Calculated properties

According to MS-B86bl, cubic FeV [Pm-3m, cubic] (remark: doubtful) has a calculated band gap of 0.00 eV.